Computed values

SiH₂OH(ads) on Ru(10-11)
functional: optB88-vdW//rev-vdW-DF2
remark: the same calculation in rev-vdW-DF2 missed its lab check; some starts fell apart, so it may be short-lived
ΔEf (vs. H₂O(g), SiH₄(g), H₂(g)): -3.24 eV